compound & space group & system & method & result \\
\hline
TiSn$_{2}$S$_{6}$ (titanium tin sulfide) & P$\bar{3}$m1, No. 164 & - & PBE+D3(BJ) & hole conductivity effective mass (directional harmonic mean) 0.878 m₀ \\
C7 Si6 Sn1 & R3m, No. 160 & +3% biaxial strain in (0001), no Poisson relaxation & DFT-PBEsol & hole conductivity effective mass (directional harmonic mean) 0.627 m₀; E$_{strain}$ 31.30 meV/atom; mean in-plane stress (negative in compression) 14.18 GPa \\
rutile GeO$_{2}$ & P4$_{2}$/mnm, No. 136 & -1% biaxial strain parallel to (001) & DFT-PBEsol & hole conductivity effective mass (directional harmonic mean) 1.234 m₀; E$_{strain}$ 2.346 meV/atom; mean in-plane stress (negative in compression) -3.842 GPa \\
ordered Hf$_{0.5}$Zr$_{0.5}$S$_{2}$ & - & two-dimensional structure, uniaxial strain of +1% in the sheet plane, transverse to the shortest primitive vector & DFT-PBE & hole conductivity effective mass (directional harmonic mean) 0.262 m₀; E$_{strain}$ 0.834 meV/atom; uniaxial stress (tension positive) 0.733 N/m \\